Computed values

[HSE06] oxygen vacancy (V_O) in the vicinity of the Al₂O₃/Al₀.₂₅Ga₀.₇₅N(0001) interface, interface 1, Al₀.₂₅Ga₀.₇₅N (0001) (Ga face)/amorphous Al₂O₃, d = 3.6 Å into the Al₂O₃, site bonded to 3 Al atoms (remark: one site in one model; this method missed its lab check): A_iso(27Al) of the atom with the highest spin population, q = +1 = 713.4 MHz